## La3Zn4Ge4 [C2/m]
r²SCAN results
nearest-neighbour Zn–Ge distance: 2.46 Å
nearest-neighbour La–Zn distance: 3.13 Å
nearest-neighbour La–Ge distance: 3.14 Å

## monoclinic AgRu(SO4)2 [C2/m, No. 12]
r²SCAN results
average Bader volume of Ag: 19.6 Å^3
average Bader volume of Ru: 11.9 Å^3
average Bader volume of S: 3.7 Å^3
average Bader volume of O: 13.9 Å^3